{"formula": "MgCd3Se4", "sg": "Amm2", "case": "+3% uniaxial strain along [100], other dimensions held", "xc": "revPBE", "calculated bandgap energy [eV]": 0.9}
{"formula": "GeSiP2", "sg": "Cm", "case": "+4.5% biaxial strain in the (010) plane, other dimensions held", "xc": "PBEsol", "density of states N(E) averaged over approximately EF ± 0.2 eV [states/eV per atom]": 0.214, "Fermi velocity averaged over the Fermi surface [10⁵ m/s]": 11.86, "elastic strain energy [meV/atom]": 42.46, "average in-plane normal stress (+ tensile, − compressive) [GPa]": 8.242}
{"formula": "rutile molybdenum dioxide", "sg": "P4_2/mnm", "experimental value": "formation enthalpy = -130 kcal/mol (tetragonal, TiO2 type, 298 K)", "xc": "PBE", "E_f [eV atom⁻¹]": -1.8}
{"formula": "hexagonal gallium phosphide", "case": "+1.5% biaxial strain in the (0001) plane, other dimensions held", "experimental value": "unstrained GaP (zincblende, F-43m): hole mass = 0.5 m_e (300 K)", "xc": "r²SCAN", "hole conductivity effective mass (directional harmonic mean) [m_0]": 0.276, "elastic strain energy [meV/atom]": 6.166, "average in-plane normal stress (+ tensile, − compressive) [GPa]": 3.142}
{"formula": "Zr2SSe3", "sg": "P3m1", "xc": "GFN1-xTB (tight binding)", "remark": "doubtful: it relaxed to a cell whose proportions differ from the given one's by over 8%", "calculated bandgap energy [eV]": 0.1}
{"formula": "LiCa2LaTi4O12", "sg": "I4/mmm", "case": "at 4 GPa", "xc": "PBE+U", "remark": "doubtful", "hole conductivity effective mass (directional harmonic mean) [m_0]": 1.929}
{"formula": "CaZnAsBr", "sg": "R3m", "xc": "MACE-MPA-0 (machine-learned potential)", "remark": "doubtful: it relaxed to a cell whose proportions differ from the given one's by over 8%", "V/N [Å³ per atom]": 34}
{"formula": "Na5NiO4", "sg": "Pmn2_1", "xc": "PBE+U", "E_f [eV atom⁻¹]": -1.4}